1. hexagonal AlMgY (P-62m): r2SCAN formation energy -0.4 eV atom⁻¹
2. CdAl2S4 (I-42m): r2SCAN formation energy -1.1 eV atom⁻¹
3. tetragonal Au<sub>4</sub>Ge<sub>4</sub>LiMg<sub>3</sub> (I-42m), without spin polarization: r2SCAN formation energy -0.3 eV atom⁻¹
4. orthorhombic B<sub>2</sub>LuMn<sub>2</sub>Tc (Cmmm): r2SCAN formation energy -0.4 eV atom⁻¹
5. orthorhombic TlF (Pbcm): rev-vdW-DF2 formation energy -1.8 eV atom⁻¹; vs measured: formation enthalpy -325 kJ/mol (298 K)
6. orthorhombic MgGeN2 (Pna21): r²SCAN+rVV10 formation energy -0.8 eV atom⁻¹
7. monoclinic BiCl<sub>5</sub>Hg<sub>4</sub>Se<sub>2</sub> (P2<sub>1</sub>/c): r²SCAN+rVV10 formation energy -0.8 eV atom⁻¹
8. trigonal AgKS<sub>2</sub>Zn (P3m1): r2SCAN formation energy -0.8 eV atom⁻¹